* In3GaN2As2 (P3m1): DFT (r2SCAN) DOS within ~0.2 eV of EF 0.088 states/eV per atom
* orthorhombic ordered Ta₀.₅Nb₀.₅N (Fdd2): DFT (PBE) (remark: doubtful: it includes the strain energy of another functional's geometry) relative energy E_rel (reference: Pmm2 ordering) 0.538 meV atom⁻¹
* A15 GaV₃: DFT (PBE) (remark: doubtful) total magnetic moment per atom 0.17 μB per atom
* trigonal GaSrGeH (P3m1), -2% biaxial strain in the (10-10) plane: DFT (PBE) (remark: without LO-TO splitting) top zone-centre optical mode 1120 cm⁻¹
* beta-Ge3N4 (P63/m), +2.4% biaxial strain in the (0001) plane: PW91 conduction-band effective mass 0.21 mₑ
* rhombohedral ZnMg₆O₇ (R3̄m), +1.6% uniaxial strain along [0001], other dimensions held: rigid-ion Morse (force field) strain energy per atom 2.338 meV atom⁻¹, uniaxial stress σ (positive in tension) 4.919 GPa
* tetragonal SnHf₂SiO₈ (I4̄m2): mBJ conduction-band effective mass 0.71 mₑ
* tetragonal TiSiO₄ (P4̄2₁m): DFT-LDA hole effective mass mh* harmonically averaged over directions 1.895 mₑ